First-principles data

Rb3La3PuS8 (R-3m) was studied in r2SCAN+rVV10, where its magnetic moment at the Pu site equals 4.00 μ_B. Within r2SCAN+rVV10, Tl2AgNpBr8 (P2/m) is found to have a magnetic moment at the Np site of 2.96 μ_B. hexagonal CeNi5 (No. 191) was studied in DFT-r2SCAN, where its magnetic moment at the Ce site equals -0.47 μ_B. PdPt4Au (P4/mmm) was studied in DFT-r2SCAN, where its magnetic moment at the Pd site equals 0.28 μ_B. Within r2SCAN+U, tetragonal CH3CeO7S (No. 76) is found to have a magnetic moment at the Ce site of 0.95 μ_B. Within DFT-r2SCAN, orthorhombic Pd14PtCu (No. 38) is found to have a magnetic moment at the Pt site of 0.45 μ_B. monoclinic Ba2AmTaO6 (No. 12) was studied in DFT-r2SCAN, where its magnetic moment at the Am site equals 5.35 μ_B. trigonal YAcPuO6 (No. 163) was studied in DFT-r2SCAN, where its magnetic moment at the Pu site equals 2.05 μ_B and its magnetic moment at the O site equals -0.07 μ_B. Within r2SCAN+U, orthorhombic Tl2SrNpF8 (No. 47) is found to have a magnetic moment at the Np site of 2.61 μ_B. Within DFT-r2SCAN, Ti3Co2Au (P4/mmm) is found to have a magnetic moment at the Co site of 1.37 μ_B. Within DFT-r2SCAN, monoclinic KFeCrS3 (No. 11) is found to have a magnetic moment at the Fe site of 3.19 μ_B and a magnetic moment at the Cr site of -2.70 μ_B. tetragonal LuTiSi (No. 129) was studied in DFT-r2SCAN, where its magnetic moment at the Lu site equals -0.11 μ_B and its magnetic moment at the Ti site equals 0.65 μ_B. tetragonal Rb2BaPuF8 (No. 119) was studied in r2SCAN+U, where its magnetic moment at the Pu site equals 3.60 μ_B. monoclinic HfNbTe4 (No. 12) was studied in r2SCAN+rVV10, where its magnetic moment at the Hf site equals 0.03 μ_B and its magnetic moment at the Nb site equals 0.37 μ_B. tetragonal ordered Mg0.5Zn1.5Zr (No. 123) was studied in DFT-r2SCAN, where its magnetic moment at the Zr site equals 0.26 μ_B. rhombohedral K4PaNp3O12 (No. 148) was studied in r2SCAN+U, where its magnetic moment at the Np site equals 1.76 μ_B. monoclinic Ba2CuZnSb2F14 (No. 15) was studied in DFT-r2SCAN, where its magnetic moment at the Cu site equals 0.76 μ_B. Within DFT-r2SCAN, orthorhombic V5FeRu6 (No. 65) is found to have a magnetic moment at the Fe site of 3.31 μ_B. cubic Fr2NaPuCl6 (No. 225) was studied in r2SCAN+U, where its magnetic moment at the Pu site equals 4.70 μ_B. monoclinic K2Pu2TiS6 (No. 12) was studied in r2SCAN+rVV10, where its magnetic moment at the Pu site equals 4.64 μ_B and its magnetic moment at the Ti site equals 0.22 μ_B. Within DFT-r2SCAN, tetragonal Sr2Ce2Ge2O (No. 139) is found to have a magnetic moment at the Ce site of 0.89 μ_B and a magnetic moment at the Ge site of -0.03 μ_B. Within r2SCAN+rVV10, orthorhombic K2Pu2Br7 (No. 65) is found to have a magnetic moment at the Pu site of 5.23 μ_B. Within DFT-r2SCAN, orthorhombic K3PuSi2O7 (No. 63) is found to have a magnetic moment at the Pu site of 4.42 μ_B. rhombohedral Rb2Np3RuO12 (No. 166) was studied in DFT-r2SCAN, where its magnetic moment at the Ru site equals 1.10 μ_B.